Calculated properties

PET-OMat-S (machine-learned potential) predicts that NaIn (space group Pm-3m, no. 221) has a mixing enthalpy (reference states: Na and In, both in space group Im-3m) of -75.97 meV atom⁻¹.

LDA gives NaIn3 (space group Fm-3m, no. 225) (remark: doubtful: the cell and its end members may not have kept one structure) a mixing enthalpy (reference states: Na and In, both in space group Im-3m) of -114.3 meV atom⁻¹.